Calculated properties

With DFT-r2SCAN, we obtain for V₂TaSiC₄ (space group P3m1) (+2% biaxial strain parallel to (10-10), zero out-of-plane strain) an average nearest-neighbor distance ⟨d_NN⟩ of 1.966 Å, a minimum first-shell distance around C of 1.926 Å and a d_max from C to its first coordination shell of 2.084 Å.
Calculations on ordered Hf₀.₅Zr₀.₅S₁.₅Te₀.₅ (space group P3m1) (+1.5% biaxial strain parallel to (0001), zero out-of-plane strain) with r²SCAN+D3(BJ) yield an average nearest-neighbor distance ⟨d_NN⟩ of 2.621 Å, a minimum first-shell distance around S of 2.535 Å and a d_max from S to its first coordination shell of 2.591 Å.
With r²SCAN+D3(BJ), we obtain for BiSbAlS₄Br (space group Cm) (-2.4% biaxial strain parallel to (001), zero out-of-plane strain) an average nearest-neighbor distance ⟨d_NN⟩ of 2.531 Å, a minimum first-shell distance around Al of 2.389 Å and a d_max from Al to its first coordination shell of 2.453 Å.
With DFT-r2SCAN, we obtain for BaBe₂As₂ (barium beryllium arsenide) (space group I4/mmm) (lattice fixed to that of BaBe₂P₂) an average nearest-neighbor distance ⟨d_NN⟩ of 2.482 Å and a mean distance between the arsenic site and the 4 closest atoms of 2.285 Å.
With DFT-HSE06, we obtain for ordered CsK₀.₅Rb₀.₅PtC₂ (space group Cm) (-3% biaxial strain parallel to (010), zero out-of-plane strain) an average nearest-neighbor distance ⟨d_NN⟩ of 2.143 Å, a minimum first-shell distance around Rb of 3.254 Å and a d_max from Rb to its first coordination shell of 3.857 Å.
Calculations on Ga₃BNSb₃ (space group Amm2) (lattice fixed to that of Ga₃BNAs₃) with DFT-PBEsol yield an average nearest-neighbor distance ⟨d_NN⟩ of 2.021 Å and an average distance from the Sb site to its first coordination shell of 2.138 Å.
With DFT-r2SCAN, we obtain for ordered Y₂P₀.₅As₀.₅Bi (space group P2/m) (lattice fixed to that of Sc₄PAsBi₂) an average nearest-neighbor distance ⟨d_NN⟩ of 2.792 Å and a mean distance between the yttrium site and the 6 closest atoms of 2.852 Å.
Calculations on intermetallic SrNb₂Au₂ (space group I4/mmm) with DFT-r2SCAN yield an average nearest-neighbor distance ⟨d_NN⟩ of 2.901 Å, a lattice constant a of 3.964 Å, a c-axis length of 14.09 Å and a mean distance between the gold site and the 5 closest atoms of 2.875 Å.
Calculations on L12 GaFe₃ ([001], [110] shear strain component = +4.5%) with DFT-r2SCAN yield an average nearest-neighbor distance ⟨d_NN⟩ of 2.534 Å, a minimum first-shell distance around Ga of 2.534 Å and a d_max from Ga to its first coordination shell of 2.616 Å.
With DFT-HSE06, we obtain for BaLi₂GeSe₂S₂ (space group Fmm2) (lattice fixed to that of Li₂PbGeSe₂S₂) an average nearest-neighbor distance ⟨d_NN⟩ of 2.427 Å and a mean distance between the barium site and the 8 closest atoms of 3.212 Å.
With DFT-r2SCAN, we obtain for AgCuS (silver copper sulfide) (space group P6₃/mmc) (lattice fixed to that of NaCuS) an average nearest-neighbor distance ⟨d_NN⟩ of 2.507 Å and a mean distance between the silver site and the 12 closest atoms of 3.021 Å.
Calculations on zinc-blende BeSe ([001], [110] shear strain component = +1.12%) with DFT-r2SCAN yield an average nearest-neighbor distance ⟨d_NN⟩ of 2.231 Å, a minimum first-shell distance around Se of 2.231 Å and a d_max from Se to its first coordination shell of 2.244 Å.
With DFT-r2SCAN, we obtain for PdCu4Bi (space group F-43m) (on the lattice of PdCu4Sb) an average nearest-neighbor distance ⟨d_NN⟩ of 2.574 Å and a mean distance between the bismuth site and the 16 closest atoms of 2.901 Å.
With HSE06+D3, we obtain for CH₄ (space group I-43m) (external pressure of 1 GPa) an average nearest-neighbor distance ⟨d_NN⟩ of 1.087 Å, a minimum first-shell distance around C of 1.087 Å and a d_max from C to its first coordination shell of 1.087 Å.
With DFT-r2SCAN, we obtain for intermetallic Nb₅Fe (space group P4/mmm) (+1.6% biaxial strain parallel to (001), zero out-of-plane strain) an average nearest-neighbor distance ⟨d_NN⟩ of 2.816 Å, a minimum first-shell distance around Fe of 2.773 Å and a d_max from Fe to its first coordination shell of 2.773 Å.
Calculations on chalcopyrite GaCuSe₂ (+2.25% biaxial strain parallel to (110), zero out-of-plane strain) with DFT-r2SCAN yield an average nearest-neighbor distance ⟨d_NN⟩ of 2.445 Å, a minimum first-shell distance around Se of 2.440 Å and a d_max from Se to its first coordination shell of 2.471 Å.
Calculations on Zn4NiAu (space group P4/mmm) (on the lattice of Pt4NiAu) with DFT-PBEsol yield an average nearest-neighbor distance ⟨d_NN⟩ of 2.646 Å and a mean distance between the zinc site and the 12 closest atoms of 2.759 Å.
With DFT-r2SCAN, we obtain for SnGeSi₄ (space group I-4m2) (-2.25% biaxial strain parallel to (001), zero out-of-plane strain) an average nearest-neighbor distance ⟨d_NN⟩ of 2.380 Å, a minimum first-shell distance around Sn of 2.521 Å and a d_max from Sn to its first coordination shell of 2.521 Å.
With DFT-r2SCAN, we obtain for Y₂CoPtB (yttrium cobalt platinum boride) (space group P4/mmm) (+3% biaxial strain parallel to (110), zero out-of-plane strain) an average nearest-neighbor distance ⟨d_NN⟩ of 2.405 Å, a minimum first-shell distance around Pt of 3.167 Å and a d_max from Pt to its first coordination shell of 3.167 Å.
Calculations on ScSbNi₂O₆ (space group R3) (-1.5% biaxial strain parallel to (11-20), zero out-of-plane strain) with DFT-HSE06 (remark: not the ground state) yield an average nearest-neighbor distance ⟨d_NN⟩ of 1.985 Å, a minimum first-shell distance around Ni of 2.009 Å and a d_max from Ni to its first coordination shell of 2.132 Å.
Calculations on InAlBP3 (space group Cm) (+2.4% uniaxial strain along [010], other dimensions held) with DFT-PBEsol yield an average nearest-neighbor distance ⟨d_NN⟩ of 2.158 Å, a minimum first-shell distance around Al of 2.360 Å and a d_max from Al to its first coordination shell of 2.379 Å.
Calculations on alpha-PbO2-type SnO2 (space group Pbcn) (+5.4% shear strain between [010] and [100]) with DFT-r2SCAN yield an average nearest-neighbor distance ⟨d_NN⟩ of 2.027 Å, a minimum first-shell distance around Sn of 2.015 Å and a d_max from Sn to its first coordination shell of 2.156 Å.
With DFT-r2SCAN, we obtain for CuSO4 (space group I-4) (on the lattice of AgSO4) an average nearest-neighbor distance ⟨d_NN⟩ of 1.563 Å and a mean distance between the copper site and the 4 closest atoms of 1.956 Å.
Calculations on intermetallic ZrTa (space group P4/nmm) (lattice fixed to that of ZrMo) with DFT-r2SCAN yield an average nearest-neighbor distance ⟨d_NN⟩ of 2.838 Å and a mean distance between the tantalum site and the 13 closest atoms of 2.997 Å.